PBEsol on HSE06 geometries run on m-HfO2, V_O–W_Hf complex, charge -1, spin 3/2, on the O site with 3 Hf at a mean 2.08 Å, about C1 symmetry, nucleus: O with 1 W at 2.02 Å and 2 Hf at 2.02 to 2.09 Å, 2.02 Å from the atom with the most spin finished: isotropic hyperfine parameter a for ¹⁷O = 1.84 MHz, ¹⁷O dipolar hyperfine coupling T (A∥ = a_iso + 2T) = 1.88 MHz, ¹⁷O NQCC = -1.67 MHz, ∫(ρ↑ − ρ↓) dV over the atom's Voronoi cell = 0.128 electrons
PBEsol on HSE06 geometries run on sapphire (Al2O3), Ni_Al defect, charge -2, spin 1/2, about C1 symmetry, nucleus: O with 3 Al at 1.79 to 1.90 Å and 1 Ni at 2.24 Å, 2.24 Å from the atom with the most spin finished: isotropic hyperfine parameter a for ¹⁷O = -27.4 MHz, ¹⁷O dipolar hyperfine coupling T (A∥ = a_iso + 2T) = -5.55 MHz, ¹⁷O NQCC = 2.12 MHz, ∫(ρ↑ − ρ↓) dV over the atom's Voronoi cell = 0.032 electrons